DFT results

WNb5C3N3 (space group P3m1, trigonal) by PET-OMAD-S (machine-learned potential) → bulk modulus B_0 294 GPa
ZnNiAs (space group F-43m, cubic) by optB88-vdW → bulk modulus B_0 108 GPa
Ru2CrY2 (space group Immm, orthorhombic) by MACE-MPA-0 (machine-learned potential) (remark: doubtful: it relaxed to a cell whose proportions differ from the given one's by over 8%) → bulk modulus B_0 90 GPa
InPt4Mn3 (space group I4/mmm, tetragonal) by MACE-MPA-0 (machine-learned potential) (remark: not the ground state) → bulk modulus B_0 172 GPa
Ga6InP3As4 (space group R3m, rhombohedral) by PET-OMAD-S+D3(BJ) (machine-learned potential) → bulk modulus B_0 74 GPa
ReWNb2S8 (space group Pmm2, orthorhombic) by rVV10 → bulk modulus B_0 56 GPa
CoTiZrSi2 (space group I-4m2, tetragonal) by SevenNet-l3i5 (machine-learned potential) → bulk modulus B_0 147 GPa
CuGaS2 (space group R-3m, rhombohedral) by MACE-MPA-0+D3(BJ) (machine-learned potential) → bulk modulus B_0 81 GPa; vs observed: CuGaS2 (chalcopyrite, I-42d): bulk modulus = 96 GPa
BaAuZn2Ga (space group I4mm) by r2SCAN → bulk modulus B_0 60 GPa
Ag7Cu (space group P4/mmm) by EAM (force field) → bulk modulus B_0 111 GPa
NiRu3WSi5 (space group P4mm, tetragonal) by MACE-MPA-0 (machine-learned potential) → bulk modulus B_0 262 GPa
GaCdIr2 (space group Fm-3m, cubic) by PBEsol → bulk modulus B_0 224 GPa
LiNbPt2 (space group P4/mmm) by r2SCAN → bulk modulus B_0 146 GPa
Rh2CoCuAl4 (space group R-3m) by PET-OMat-S (machine-learned potential) → bulk modulus B_0 164 GPa
Al3RhPt2 (space group P4/mmm, tetragonal) by PBEsol → bulk modulus B_0 206 GPa
Sn3S2Se (space group C2/c, monoclinic) by r2SCAN → bulk modulus B_0 52 GPa
Co4CuV5 (space group P4/mmm, tetragonal) by r2SCAN → bulk modulus B_0 226 GPa
Nb2CSe2 (space group R-3m, rhombohedral), started as R-3m by rVV10 → bulk modulus B_0 68 GPa
Pb4Mn (space group Fmmm, orthorhombic) by MACE-MPA-0 (machine-learned potential) (remark: not the ground state) → bulk modulus B_0 32 GPa
TlHgCuTe3 (space group Cm, monoclinic) by PBEsol → bulk modulus B_0 44 GPa
Zn2BaSi (space group R3m, rhombohedral) by PET-OMat-S (machine-learned potential) → bulk modulus B_0 41 GPa
Cu3AuSn6 (space group R-3m) by PBEsol → bulk modulus B_0 81 GPa
GaNi4La2Si3 (space group P-4m2, tetragonal) by MACE-MPA-0 (machine-learned potential) → bulk modulus B_0 100 GPa
YSc2S (space group R-3m, rhombohedral) by r2SCAN → bulk modulus B_0 61 GPa
LaAgPb (space group P63mc) by PET-MAD-S 1.6 (machine-learned potential) → bulk modulus B_0 60 GPa
IFCl2 (space group P-1, triclinic) by HSE06+D3(BJ) → bulk modulus B_0 10 GPa
Mg2Zn5S7 (space group R3m) by PET-OMAD-S (machine-learned potential) → bulk modulus B_0 69 GPa
Ga6PAs5 (space group C2, monoclinic) by SevenNet-0 (machine-learned potential) → bulk modulus B_0 62 GPa
Mn2Mg5Se3Te4 (space group R3m, rhombohedral) by PET-OMat-S+D3(BJ) (machine-learned potential) → bulk modulus B_0 42 GPa
CuTi2Sb3 (space group P-4m2), on the lattice of CuTa2Sb3 by r2SCAN → bulk modulus B_0 102 GPa
V2ZrC2 (space group Immm, orthorhombic) by PBEsol → bulk modulus B_0 205 GPa
CoFe7 (space group I4/mmm, tetragonal) by SevenNet-0 (machine-learned potential) → bulk modulus B_0 94 GPa